Computed values

| Formula | Space group | Case | Theory | Result |
|---|---|---|---|---|
| Zn2PbO4 | Fd-3m | - | hybrid DFT (HSE06) | minimum optical phonon frequency ω_min at the Γ point (imaginary modes negative) 102.7 cm^-1 |
| RhAl3 | P4/nmm | - | PET-OMat-S (machine-learned potential) | minimum optical phonon frequency ω_min at the Γ point (imaginary modes negative) 46.24 cm^-1 |
| Sn3Ge2C | I-4m2 | -2% uniaxial strain along [001] | DFT-PBEsol | minimum optical phonon frequency ω_min at the Γ point (imaginary modes negative) 42.85 cm^-1 |
| Y5SbAs4 | Immm, no. 71 | on the lattice of Sc5SbAs4 | SevenNet-0 (machine-learned potential) | minimum optical phonon frequency ω_min at the Γ point (imaginary modes negative) 51.40 cm^-1 |
| CaCoRuGe2 | I-4m2, no. 119 | - | DFT (r2SCAN) | minimum optical phonon frequency ω_min at the Γ point (imaginary modes negative) 139.4 cm^-1 |
| KAgO2 | C2/c, no. 15 | +1% biaxial strain in the (001) plane | r²SCAN+D4 | minimum optical phonon frequency ω_min at the Γ point (imaginary modes negative) 98.41 cm^-1; one-third of the trace of the high-frequency dielectric tensor 3.760; orientationally averaged refractive index in the long-wavelength limit 1.939 |
| zinc iodide | P-3m1, no. 164 | - | r²SCAN+D3(BJ) | minimum optical phonon frequency ω_min at the Γ point (imaginary modes negative) 52.31 cm^-1 |
| rock-salt indium nitride | - | -0.8% biaxial strain in the (110) plane | DFT (r2SCAN) | minimum optical phonon frequency ω_min at the Γ point (imaginary modes negative) 285.2 cm^-1 |